Computed values

harmonic transition-state theory on rev-vdW-DF2 run on surface reaction SiH2I2* → SiHI2* + H* on nickel-terminated δ-Ni2Si(100) (axes b < a < c) precovered with 5.7 iodine atoms/nm², surface cell area 1.05 nm² (remark: this method missed its lab check on clean surfaces' barriers; an adsorbed state may be short-lived) finished: log10 of the forward rate constant in s⁻¹ at 200 °C = 11.1, log10 of the forward rate constant in s⁻¹ at 300 °C = 11.4, log10 of the forward rate constant in s⁻¹ at 400 °C = 11.7
harmonic transition-state theory on r²SCAN+rVV10//rev-vdW-DF2 run on dissociation of adsorbed Si3H8 into adsorbed SiH3SiH2 and SiH3 on the Ni/Si-terminated NiSi(111) surface bearing 8.6 CO per nm², surface cell area 1.16 nm² (remark: the same calculation in rev-vdW-DF2 missed its lab check on clean surfaces' barriers; the surface itself rearranges; the barrier may be too high, as the path starts above the reactants' lowest state; the layer rearranges into a higher form than its reference, and a lower one may exist) finished: log10 of the forward rate constant in s⁻¹ at 200 °C = -26.3, log10 of the forward rate constant in s⁻¹ at 300 °C = -19.7, log10 of the forward rate constant in s⁻¹ at 400 °C = -15.1
harmonic transition-state theory on RPBE//rev-vdW-DF2 run on the reaction MoH2Cp2* → MoHCp2* + H* on Si-terminated tetragonal MoSi2(112) precovered with 3.6 N(CH3)2 per nm², 1.65 nm² cell (remark: may be too fast, as any rise to the separated fragments isn't counted; the reactant is unbound in this method, so this means little) finished: log10 of the forward rate constant in s⁻¹ at 200 °C = 1.8, log10 of the forward rate constant in s⁻¹ at 300 °C = 3.8, log10 of the forward rate constant in s⁻¹ at 400 °C = 5.1
harmonic transition-state theory on optB88-vdW//rev-vdW-DF2 run on the reaction Ti(CH3)Cl3* → Ti(CH2)Cl3* + H* on Al-terminated Al3Ti(110) precovered with 5.7 C2H5 per nm², 1.4 nm² cell (remark: the same calculation in rev-vdW-DF2 missed its lab check on clean surfaces' barriers; an adsorbed state may be short-lived; the layer rearranges into a higher form than its reference, and a lower one may exist; a lower path may have been missed; may be too fast, as any rise to the separated fragments isn't counted) finished: log10 of the forward rate constant in s⁻¹ at 200 °C = -9.2, log10 of the forward rate constant in s⁻¹ at 300 °C = -5.5, log10 of the forward rate constant in s⁻¹ at 400 °C = -2.9
harmonic transition-state theory on RPBE//rev-vdW-DF2 run on step in which adsorbed cyclo[C(CH2)CCCHCH] gives up H to the Al-terminated ZrAl3(110) surface of the D0_23 phase, leaving cyclo[C(CH)CCCHCH]* finished: log10 of the forward rate constant in s⁻¹ at 200 °C = -2.0, log10 of the forward rate constant in s⁻¹ at 300 °C = 0.7, log10 of the forward rate constant in s⁻¹ at 400 °C = 2.5, log10 of the reverse rate constant in s⁻¹ at 300 °C, per site at unit coverages = 2.5
harmonic transition-state theory on optB88-vdW//rev-vdW-DF2 run on the reaction Co(EtCp)2* → Co(cyclo[C(CHCH3)CHCHCHCH])(EtCp)* + H* on Si-terminated CoSi2(111) precovered with 6.1 Co per nm², 1.49 nm² cell (remark: the same calculation in rev-vdW-DF2 missed its lab check on clean surfaces' barriers; may be too fast, as any rise to the separated fragments isn't counted) finished: log10 of the forward rate constant in s⁻¹ at 200 °C = 8.6, log10 of the forward rate constant in s⁻¹ at 300 °C = 9.4, log10 of the forward rate constant in s⁻¹ at 400 °C = 9.9, log10 of the reactive uptake coefficient per gas-surface collision at T = 300 °C = 0.0
harmonic transition-state theory on rev-vdW-DF2 run on reaction AlH(CH3)2* → Al(CH3)2* + H* on Al/Sc-terminated Al3Sc(111) precovered with 2.5 (MeCp) per nm², surface cell area 2.03 nm² (remark: this method missed its lab check on clean surfaces' barriers; the surface itself rearranges; the layer rearranges into a higher form than its reference, and a lower one may exist; may include a further rebuilding of the surface) finished: log10 of the forward rate constant in s⁻¹ at 200 °C = 10.3, log10 of the forward rate constant in s⁻¹ at 300 °C = 10.7, log10 of the forward rate constant in s⁻¹ at 400 °C = 11.0, log10 of the reverse rate constant in s⁻¹ at 300 °C, per site at unit coverages = 9.6, log10 of the reactive sticking coefficient at 300 °C, neglecting site blocking by the layer = 0.0
harmonic transition-state theory on rev-vdW-DF2 run on CH3NC(CH2)N* → CH3NC(CH)N* + H* on Al/Cu-terminated θ-CuAl2(101) (remark: this method missed its lab check on barriers) finished: log10 of the forward rate constant in s⁻¹ at 200 °C = 3.7, log10 of the forward rate constant in s⁻¹ at 300 °C = 5.4, log10 of the forward rate constant in s⁻¹ at 400 °C = 6.6, log10 of the reverse rate constant in s⁻¹ at 300 °C, per site at unit coverages = 3.4
harmonic transition-state theory on RPBE//rev-vdW-DF2 run on the reaction SiHBr3* → SiBr3* + H* on Si-terminated ZrSi2(021) (axes c < a < b) (remark: the reactant is unbound in this method, so this means little) finished: log10 of the forward rate constant in s⁻¹ at 200 °C = 10.3, log10 of the forward rate constant in s⁻¹ at 300 °C = 10.7, log10 of the forward rate constant in s⁻¹ at 400 °C = 10.9
harmonic transition-state theory on rev-vdW-DF2 run on dissociation of adsorbed HCOOH into adsorbed HCOO and H on Ir(111) at an EtCp precoverage of 1.9 nm⁻², surface cell area 1.61 nm² (remark: this method missed its lab check on clean surfaces' barriers) finished: log10 of the forward rate constant in s⁻¹ at 200 °C = 10.9, log10 of the forward rate constant in s⁻¹ at 300 °C = 11.0, log10 of the forward rate constant in s⁻¹ at 400 °C = 11.0, log10 of the reverse rate constant in s⁻¹ at 300 °C, per site at unit coverages = 7.7
harmonic transition-state theory on RPBE//rev-vdW-DF2 run on reaction Si2Cl6* → SiCl2SiCl3* + Cl* on Si-terminated IrSi(011) (axes b < a < c) precovered with 2.5 CH2CHCH2 per nm², surface cell area 1.57 nm² (remark: the barrier may be too high, as the path starts above the reactants' lowest state; may be too fast, as any rise to the separated fragments isn't counted; the reactant is unbound in this method, so this means little) finished: log10 of the forward rate constant in s⁻¹ at 200 °C = -7.1, log10 of the forward rate constant in s⁻¹ at 300 °C = -3.7, log10 of the forward rate constant in s⁻¹ at 400 °C = -1.3
harmonic transition-state theory on rev-vdW-DF2 run on the reaction Ru(dmbd)(CO)3* → Ru(dmbd)(CO)2* + CO* on Al-terminated RuAl(100) precovered with 16.1 H per nm², 1.61 nm² cell, dmbd: 2,3-dimethylbutadiene (remark: this method missed its lab check on clean surfaces' barriers; the barrier may be too high, as the path starts above the reactants' lowest state; the saddle has no imaginary mode on a rigid slab; may be too fast, as any rise to the separated fragments isn't counted) finished: log10 of the forward rate constant in s⁻¹ at 200 °C = 3.8, log10 of the forward rate constant in s⁻¹ at 300 °C = 5.4, log10 of the forward rate constant in s⁻¹ at 400 °C = 6.4, log10 of the reactive sticking coefficient at 300 °C, neglecting site blocking by the layer = 0.0